| Crystal | Space group | System | Theory | Remark | Highest Γ-point phonon frequency [cm-1] |
|---|---|---|---|---|---|
| PtAu3 | Pm-3m | on the lattice of PtPd3 | PET-MAD-S 1.6 (machine-learned potential) | without LO-TO splitting | 209 |